DFT results

| formula | system | theory | remark | avg. bond length (stretching bonds) [Å] |
|---|---|---|---|---|
| α-cristobalite SiO2(101) with 4.9 single silanols per nm² | band of the C-H stretch of CH3 bonded to N (one mode per cell) at the reacting site after the step Hf-O-H* + Hf(NMe2)4 → Hf-O-Hf(NMe2)3* + HNMe2 (earlier: HfCl4 binds at O-H and loses Cl as HCl, then H2O replaces the grafted group's Cl with OH, releasing HCl (three times)), 1.6 nm² cell | rev-vdW-DF2 | the product may have lower forms | 1.106 |